Sc2InAlN4 in P4mm, +0.75% biaxial strain in the (001) plane by DFT-PBEsol -> strain energy E_s 1.297 meV atom⁻¹, ⟨σ_∥⟩ (tension positive) 2.687 GPa
CaPbCdO2Cl2 in Cm by DFT-PBEsol -> bulk modulus B_0 44 GPa